Calculated properties

[DFT (r2SCAN)] Y₂Ga₂Sb [R3̄m], NSP calculation: calculated density = 5.98 g/cc, cohesive energy = 4.27 eV atom⁻¹, DOS at the Fermi level = 0.347 per eV per atom
[DFT (r2SCAN)] Y₂Ru₃Si₃ [P4/nmm]: calculated density = 6.71 g/cc, E_compound − E_competing phases = 2 meV/atom, cohesive energy = 6.08 eV atom⁻¹, DOS at the Fermi level = 0.46 per eV per atom
[DFT (r2SCAN)] Li₄₇TcO₂₃N [Pm]: calculated density = 2.33 g/cc, E_compound − E_competing phases = 179 meV/atom
[DFT (r2SCAN)] calcium oxide [P6₃/mmc]: calculated density = 3.36 g/cc, E_compound − E_competing phases = 85 meV/atom, cohesive energy = 5.60 eV atom⁻¹ [experiment: CaO (Fm-3m): density = 3.37 g/cm³ (298 K), cohesive energy = 1062 kJ/mol (heats of formation)]
[r²SCAN+U] Li₄Fe₃Cr₃V₂O₁₆ [P1̄]: calculated density = 4.12 g/cc, E_compound − E_competing phases = 77 meV/atom
[r²SCAN+rVV10] zirconium tungstate [C2]: calculated density = 6.98 g/cc, E_compound − E_competing phases = 106 meV/atom, cohesive energy = 6.77 eV atom⁻¹ [experiment: ZrW2O8 (P213): density = 5.08 g/cm³]
[r²SCAN+rVV10] CdGeN2 [Pna21]: calculated density = 6.78 g/cc, E_compound − E_competing phases = -29 meV/atom, cohesive energy = 3.89 eV atom⁻¹
[DFT (r2SCAN)] K₇Na₈MoC₁₆ [Pm]: calculated density = 2.01 g/cc, cohesive energy = 4.21 eV atom⁻¹
[r²SCAN+rVV10] Pb₂TeO₆ [P312]: calculated density = 7.77 g/cc, E_compound − E_competing phases = 11 meV/atom, cohesive energy = 4.04 eV atom⁻¹
[DFT (r2SCAN)] La4IrCd6Sn6 [Im-3m]: calculated density = 8.28 g/cc, E_compound − E_competing phases = 52 meV/atom, cohesive energy = 3.41 eV atom⁻¹, DOS at the Fermi level = 0.39 per eV per atom
[r²SCAN+U+rVV10] ZnMo₂F₁₂ [R3̄]: calculated density = 4.17 g/cc, E_compound − E_competing phases = 16 meV/atom
[DFT (r2SCAN)] K₆Mo₂O₉ [P3̄m1]: calculated density = 2.71 g/cc, E_compound − E_competing phases = 48 meV/atom, cohesive energy = 4.55 eV atom⁻¹
[r²SCAN+rVV10] In2Se7 [P212121]: calculated density = 4.84 g/cc, E_compound − E_competing phases = 62 meV/atom, cohesive energy = 3.00 eV atom⁻¹
[DFT (r2SCAN)] BaZnS₂ [Pnma]: calculated density = 4.46 g/cc, E_compound − E_competing phases = 30 meV/atom, cohesive energy = 4.04 eV atom⁻¹
[r²SCAN+D3] Sr6C [Pnma]: calculated density = 2.79 g/cc, E_compound − E_competing phases = 168 meV/atom, DOS at the Fermi level = 0.75 per eV per atom
[DFT (r2SCAN)] MnNiP [Pnma]: calculated density = 6.72 g/cc, E_compound − E_competing phases = -60 meV/atom, cohesive energy = 4.40 eV atom⁻¹, DOS at the Fermi level = 0.42 per eV per atom
[DFT (r2SCAN)] Mg5CdSn6As12 [I-4]: calculated density = 4.61 g/cc, E_compound − E_competing phases = 13 meV/atom, cohesive energy = 3.02 eV atom⁻¹
[r²SCAN+D4] 2H-tungsten disulfide [P6₃/mmc]: calculated density = 7.53 g/cc, E_compound − E_competing phases = -921 meV/atom [experiment: density = 7.7325 g/cm³ (tungstenite, X-ray)]
[DFT (r2SCAN)] Ba₃PtZrSe₂S₄ [P2₁/c]: calculated density = 5.37 g/cc, E_compound − E_competing phases = 53 meV/atom, cohesive energy = 5.02 eV atom⁻¹
[DFT (r2SCAN)] NiIr₂Zn₂GeSb [P4/nmm]: calculated density = 10.67 g/cc, E_compound − E_competing phases = 198 meV/atom, cohesive energy = 4.17 eV atom⁻¹, DOS at the Fermi level = 0.30 per eV per atom
[DFT (r2SCAN)] Pr6Pt4Sn3 [I4/mcm]: calculated density = 9.37 g/cc, E_compound − E_competing phases = 64 meV/atom, DOS at the Fermi level = 0.80 per eV per atom
[DFT (r2SCAN)] Nb₂Ag₂Hg₇Pb₅S₄ [Pm]: calculated density = 9.94 g/cc, E_compound − E_competing phases = 56 meV/atom, cohesive energy = 2.75 eV atom⁻¹, DOS at the Fermi level = 0.39 per eV per atom
[DFT (r2SCAN)] Mg₉NiAg₆ [Pm3̄m]: calculated density = 5.36 g/cc, E_compound − E_competing phases = 21 meV/atom, cohesive energy = 2.49 eV atom⁻¹, DOS at the Fermi level = 0.33 per eV per atom
[r²SCAN+rVV10] GaCr₈Te₁₆ [P3̄m1]: calculated density = 6.44 g/cc, E_compound − E_competing phases = 37 meV/atom, cohesive energy = 3.29 eV atom⁻¹, DOS at the Fermi level = 0.33 per eV per atom
[DFT (r2SCAN)] Ra₂OsO₆ [P3̄m1]: calculated density = 8.92 g/cc, E_compound − E_competing phases = -104 meV/atom, cohesive energy = 5.18 eV atom⁻¹
[DFT (r2SCAN)] CaMg₄Se₅ [I4/m]: calculated density = 4.08 g/cc, E_compound − E_competing phases = 32 meV/atom, cohesive energy = 3.77 eV atom⁻¹
[r²SCAN+rVV10] NaSi₄As₅ [P2₁/m]: calculated density = 3.54 g/cc, E_compound − E_competing phases = 74 meV/atom, cohesive energy = 3.71 eV atom⁻¹
[DFT (r2SCAN)] Heusler TiMnCo2 [Fm-3m]: calculated density = 7.33 g/cc, E_compound − E_competing phases = -27 meV/atom, cohesive energy = 4.70 eV atom⁻¹, DOS at the Fermi level = 0.36 per eV per atom
[DFT (r2SCAN)] Ni₉Pd₂B₁₀ [C2/m]: calculated density = 7.92 g/cc, E_compound − E_competing phases = 33 meV/atom, cohesive energy = 5.55 eV atom⁻¹, DOS at the Fermi level = 0.25 per eV per atom
[r²SCAN+U] MgNiTi₂O₆ [R3]: calculated density = 4.48 g/cc, E_compound − E_competing phases = -3 meV/atom
[DFT (r2SCAN)] V₂Ga [P4/nmm]: calculated density = 6.56 g/cc, E_compound − E_competing phases = 187 meV/atom, cohesive energy = 4.16 eV atom⁻¹, DOS at the Fermi level = 0.42 per eV per atom
[r²SCAN+rVV10] Zr5Te6 [P63/mmc]: calculated density = 7.20 g/cc, E_compound − E_competing phases = 43 meV/atom, cohesive energy = 5.12 eV atom⁻¹, DOS at the Fermi level = 0.56 per eV per atom